Simulation summary

[r²SCAN] amorphous GaZnO_x (Ga/Zn = 1/1), Ga atom (bonded to 4 O; 3.66 Å from the defect) at interstitial H (charge -1; as a hydroxyl; nearest metals Ga at 2.5 Å, Zn at 2.6 Å, Zn at 2.7 Å, Ga at 2.7 Å and Ga at 3.6 Å) (remark: not checked against measurements; a learned potential made the glass; metals trap two of the electrons; includes a lasting rearrangement of the glass; without the cell's charged background, about 0.2 eV higher per unit of positive charge; with the core hole its sign may differ): initial-state contribution to the Ga 1s binding energy shift from the average over Ga atoms in the defect-free film = 0.38 eV, initial-state chemical shift of the Ga 1s XPS binding energy from the same atom's defect-free value = -0.05 eV